NbTe3 (Cmcm) | HSE06 | theoretical band gap 0.00 eV
NiPd4Pt (P2/m) | HSE06 | theoretical band gap 0.00 eV